## stannite Cu2HgSnS4
HSE06 results
volume: 22 Å³ per atom

## rhombohedral LiSn2Sb2 [R-3m]
vdW-DF-cx results
net magnetic moment: 0.0 μB per atom